Calculated properties

PBE+D3(BJ) run on BiSb3Te6 (R3m), -0.75% biaxial strain in the (0001) plane finished: volume = 31.8 A^3/atom
PBE run on defect chalcopyrite zinc selenogallate (No. 82) finished: volume = 25.1 A^3/atom